DFT results

Calculations on intermetallic MoMnRh14 (P4/mmm) with r2SCAN yield a maximum local spin magnetic moment μ_spin within a sphere of 3.78 μ_B.

With r2SCAN, we obtain for copper iron indium sulfide (Cu2FeInS4) (I-42m) a maximum local spin magnetic moment μ_spin within a sphere of 3.50 μ_B.

Calculations on intermetallic V2CuGa (P4/mmm) with r2SCAN yield a maximum local spin magnetic moment μ_spin within a sphere of 1.42 μ_B and an energy of the lowest competing magnetic order relative to the lowest altermagnetic order of -45 meV per magnetic atom.

With r2SCAN, we obtain for intermetallic Y2Sc3Cu2 (C2/m) a maximum local spin magnetic moment μ_spin within a sphere of 0.22 μ_B.

With r2SCAN+U, we obtain for lithium iron bromide (Li5FeBr8) (Cmmm) a maximum local spin magnetic moment μ_spin within a sphere of 4.03 μ_B.

Calculations on tungsten nickel germanide (WNi14Ge) (P4/mmm) with r2SCAN yield a maximum local spin magnetic moment μ_spin within a sphere of 0.95 μ_B.

With r2SCAN, we obtain for intermetallic Sc3Zr2Fe2 (C2/m) a maximum local spin magnetic moment μ_spin within a sphere of 1.97 μ_B.

Calculations on C10H8ClMnN3O2 (P-1) with r2SCAN+rVV10 yield a maximum local spin magnetic moment μ_spin within a sphere of 4.06 μ_B.

Calculations on CrSeS (P63mc) with r2SCAN+rVV10 yield a maximum local spin magnetic moment μ_spin within a sphere of 1.90 μ_B and an energy of the lowest competing magnetic order relative to the lowest altermagnetic order of -217 meV per magnetic atom.

With r2SCAN+U+rVV10, we obtain for NiSeO2 (C2) a maximum local spin magnetic moment μ_spin within a sphere of 1.58 μ_B.

Calculations on thallium lead manganese chloride (TlPbMnCl5) (C2/c) with r2SCAN+U+rVV10 yield a maximum local spin magnetic moment μ_spin within a sphere of 4.34 μ_B.

Calculations on francium manganese fluoride (Fr2MnF4) (I4/mmm) with r2SCAN+U yield a maximum local spin magnetic moment μ_spin within a sphere of 4.22 μ_B.

Calculations on lithium osmium technetium oxide (Li4OsTcO6) (C2) with r2SCAN yield a maximum local spin magnetic moment μ_spin within a sphere of 1.18 μ_B.

With r2SCAN, we obtain for intermetallic Ti2W (P-3m1) a maximum local spin magnetic moment μ_spin within a sphere of 0.44 μ_B.

Measurements on Ba2NiWO6 (Fm-3m) find an ordered moment of 2.3 μB (perovskite, for Ni, neutron diffraction). Calculations on Ba2NiWO6 (Fm-3m) with r2SCAN+U yield a maximum local spin magnetic moment μ_spin within a sphere of 1.73 μ_B.

Calculations on uranium molybdenum boride (UMoB4) (Cmmm) with r2SCAN yield a maximum local spin magnetic moment μ_spin within a sphere of 1.49 μ_B.

Calculations on magnesium manganese ruthenium carbide (MgMnRu2C) (P4/mmm) with r2SCAN yield a maximum local spin magnetic moment μ_spin within a sphere of 2.94 μ_B.

Calculations on intermetallic La2Ni5Pt5 (Pmmm) with r2SCAN yield a maximum local spin magnetic moment μ_spin within a sphere of 0.64 μ_B.

With r2SCAN+U+rVV10, we obtain for Al2VBr8 (C2/m) a maximum local spin magnetic moment μ_spin within a sphere of 2.59 μ_B.

With r2SCAN+U, we obtain for rubidium manganese oxide (RbMn3O6) (C2/m) a maximum local spin magnetic moment μ_spin within a sphere of 3.37 μ_B.

Calculations on copper mercury palladium oxide (CuHgPdO4) (Imma) with r2SCAN+U yield a maximum local spin magnetic moment μ_spin within a sphere of 0.67 μ_B and an energy of the lowest competing magnetic order relative to the lowest altermagnetic order of -9.6 meV per magnetic atom.

Calculations on potassium cobalt manganese chloride (KCoMnCl6) (P1) with r2SCAN+U+rVV10 yield a maximum local spin magnetic moment μ_spin within a sphere of 3.80 μ_B.

With r2SCAN, we obtain for VPbTeO6 (P-31c) a maximum local spin magnetic moment μ_spin within a sphere of 0.78 μ_B.

Calculations on La6CoTe2 (P-62m) with r2SCAN+rVV10 yield a maximum local spin magnetic moment μ_spin within a sphere of 0.17 μ_B.

With r2SCAN, we obtain for Sr6Ir(CN2)2N3 (P21212) a maximum local spin magnetic moment μ_spin within a sphere of 0.68 μ_B and an energy of the lowest competing magnetic order relative to the lowest altermagnetic order of -29 meV per magnetic atom.

With r2SCAN, we obtain for manganese nickel arsenide (MnNiAs4) (P2/m) a maximum local spin magnetic moment μ_spin within a sphere of 3.05 μ_B.

With r2SCAN, we obtain for CoTiS2 (Pnma) a maximum local spin magnetic moment μ_spin within a sphere of 1.21 μ_B and an energy of the lowest competing magnetic order relative to the lowest altermagnetic order of -16 meV per magnetic atom.

With r2SCAN, we obtain for rubidium zinc fluoride (Rb2ZnF6) (Fm-3m) a maximum local spin magnetic moment μ_spin within a sphere of 0.44 μ_B.

With r2SCAN, we obtain for lanthanum yttrium iridium oxide (LaYIrO6) (P-31c) a maximum local spin magnetic moment μ_spin within a sphere of 1.16 μ_B.

With r2SCAN+U, we obtain for TaMnLaSrO6 (Pc) a maximum local spin magnetic moment μ_spin within a sphere of 4.22 μ_B and an energy of the lowest competing magnetic order relative to the lowest altermagnetic order of -2.0 meV per magnetic atom.

With r2SCAN+U, we obtain for cesium sodium manganese oxide (CsNa2MnO4) (I-42m) a maximum local spin magnetic moment μ_spin within a sphere of 1.57 μ_B.

Calculations on FeSO3 (Pnma) with r2SCAN+U yield a maximum local spin magnetic moment μ_spin within a sphere of 3.48 μ_B, a mean spin splitting ⟨ΔE_s⟩ of the filled bands (topmost 1 eV) of 0.016 eV, a mean spin-splitting energy over the first 1 eV of the unoccupied bands of 0.010 eV and an energy of the lowest competing magnetic order relative to the lowest altermagnetic order of 0.8 meV per magnetic atom.